Computed values

Formula, System, Functional, Remark, Result
N occupying the oxygen site in amorphous 2:3:1 In-Ga-Zn oxide, at the oxygen site bound to gallium at 1.84 and 1.85 Å and to indium at 2.16 Å before defect formation, DD-PBE0, "a learned potential made the glass; not checked against measurements, and a related check on crystals missed; one site in one model", transition level below conduction band (+1/-1) 1.82 eV; transition level above valence band (+1/-1) 1.93 eV
self-trapped-hole peroxide state (q = +2) in amorphous InGaZnO4, "on atoms within a few Å of an O site at the VBM, initially bonded to Zn (1.87 Å), Zn (1.90 Å) and In (2.06 Å)", r2SCAN, "a learned potential made the glass; not checked against measurements, and a related check on crystals missed; one site in one model; the holes would rather be in the valence band", transition level below conduction band (+2/0) 1.72 eV; transition level above valence band (+2/0) -0.27 eV
N on O's site in amorphous In2O3, "at an O site originally bonded to In at 2.17 Å, In at 2.18 Å, In at 2.29 Å, In at 2.37 Å", HSE06 (relaxed in HSE06), "a learned potential made the glass; not checked against measurements, and a related check on crystals missed; one site in one model", transition level below conduction band (+1/0) -0.22 eV; transition level below conduction band (0/-1) -0.03 eV; transition level above valence band (+1/-1) 2.18 eV; transition level above valence band (+1/0) 2.28 eV; transition level above valence band (0/-1) 2.09 eV
interstitial H in amorphous In-Ga-Zn oxide (In:Ga:Zn = 1:2:1), mean over sites, r2SCAN, a learned potential made the glass; not checked against measurements; the RPA puts such levels lower in energy, "transition level below conduction band (+1/-1, counting only the hydride at -1) -0.83 eV"